Simulation summary

Crystal & Symmetry & Functional & Pressure derivative of the band gap [meV/GPa] & Theoretical hydrostatic deformation potential of the gap (dE_g/dlnV) [eV] & Theoretical derivative of the smallest direct gap with respect to ln V [eV] & Logarithmic volume derivative of the magnetic moment & Inverse volume compressibility [GPa] \\
\hline
FMn5O9 & P1 & r2SCAN+U+rVV10 & -17.5 & 0.78 & 0.41 & 0.10 & 44.6 \\